Q: What does RPBE give for HfZr3C4 (Pm-3m, #221) (biaxial ε∥ = +1.2%, (110) plane)?
A: The density of states N(E) averaged over approximately EF ± 0.2 eV is 0.143 states/eV per atom.